DFT results

With PBEsol, we obtain for CdHg4ZnSe6 (Cm, monoclinic) a ΔE_f of -0.34 eV/atom.
Calculations on scheelite-type PbWO4 (I41/a) with r2SCAN yield a ΔE_f of -2.09 eV/atom. As measured, it has a formation enthalpy of -1121 kJ/mol (298 K).
Calculations on Si5C7 (P1, triclinic) with PBE yield a ΔE_f of 0.70 eV/atom.
With PET-OMAD-S (machine-learned potential), we obtain for Si4GeSn3 (P2) a ΔE_f of 0.12 eV/atom.
Calculations on magnesium silicon phosphide (R-3m, rhombohedral) with PET-OMat-S (machine-learned potential) yield a ΔE_f of -0.23 eV/atom.
Calculations on KNaGeF6 (F-43m, cubic) with PBE yield a ΔE_f of -2.70 eV/atom.
With PBE, we obtain for a two-dimensional structure of MoReS4 (Cm, monoclinic) (1-layer slab) (remark: doubtful: it includes the strain energy of another functional's geometry) a ΔE_f of -0.59 eV/atom.
With rev-vdW-DF2, we obtain for YInSc2Al2N6 (C2, monoclinic) (remark: doubtful: it includes the strain energy of another functional's geometry) a ΔE_f of -1.32 eV/atom.
With r2SCAN, we obtain for rock salt lithium chloride a ΔE_f of -2.07 eV/atom. Experimentally, it has a formation enthalpy of -93.81 kcal/mol.
With revPBE, we obtain for Zn6SeTe5 (P3m1, trigonal) (remark: doubtful: it includes the strain energy of another functional's geometry) a ΔE_f of -0.48 eV/atom.
With AM05, we obtain for cesium tin(IV) iodide (Fm-3m, cubic) (remark: doubtful: it includes the strain energy of another functional's geometry) a ΔE_f of -1.21 eV/atom.
Calculations on Ba2TiPbO6 (P4mm, tetragonal) with r2SCAN yield a ΔE_f of -2.66 eV/atom.